First-principles data

Within mBEEF, Au3La4Ge (space group No. 25) is found to have a computed electronic band gap of 0.00 eV.
Within DFT-LDA, AlCoMn6 (space group No. 123) (remark: doubtful) is found to have a computed electronic band gap of 0.00 eV.
MnMo3Se8 (space group No. 166) was studied in rev-vdW-DF2, where its computed electronic band gap equals 0.00 eV.
Nb5Si3 (space group I4/mcm) (at 12 GPa) was studied in GGA-PBEsol, where its computed electronic band gap equals 0.00 eV. In the lab, Nb5Si3 (I4/mcm) at ambient pressure shows a band gap of 0 eV (metallic, no gap).
C16H28N2O2Zn (space group C2) was studied in DSH, where its computed electronic band gap equals 5.80 eV.
Within DFT-LDA, Ga2Mg2S5 (space group No. 164) is found to have a computed electronic band gap of 1.15 eV.
Ga2Au2C3 (space group No. 160) was studied in GGA-PBEsol, where its computed electronic band gap equals 0.00 eV.
akimotoite (magnesium metasilicate) (space group No. 148) (+3% biaxial strain parallel to (11-20)) was studied in B3LYP, where its computed electronic band gap equals 7.95 eV. As measured, unstrained MgSiO3 (enstatite, Pbca) has a band gap of 8.8 eV (300 K, normal-incidence specular reflectance).
HfTiIr6 (space group Fm-3m) was studied in MS1, where its computed electronic band gap equals 0.00 eV.
CuRuP (space group No. 216) was studied in WC, where its computed electronic band gap equals 0.00 eV.
Within rev-vdW-DF2, TaPtSe4 (space group C2/c) is found to have a computed electronic band gap of 0.00 eV.
HfPtS3Te (space group P3m1) (on the lattice of TiPtS3Te) was studied in rev-vdW-DF2, where its computed electronic band gap equals 0.00 eV.
ZrTi2Pd5 (space group I4/mmm) was studied in optPBE-vdW, where its computed electronic band gap equals 0.00 eV.
Mo5Al (space group No. 65) was studied in GAM, where its computed electronic band gap equals 0.00 eV.
rutile MgF2 (space group P42/mnm) (+3% biaxial strain in the (110) plane, other dimensions held) was studied in HSE, where its computed electronic band gap equals 9.03 eV. As measured, unstrained MgF2 (P42/mnm) has a band gap of 12.0 eV.
Within HSE, Sn3Si3N8 (space group No. 5) (+1.5% [001] uniaxial strain) is found to have a computed electronic band gap of 2.81 eV.